Simulation summary

PW91 gives TiO2 [Pca21] (at 7.5 GPa) (remark: doubtful: it includes the strain energy of another functional's geometry) an enthalpy with the P21/c phase taken as zero of 39.56 meV per atom.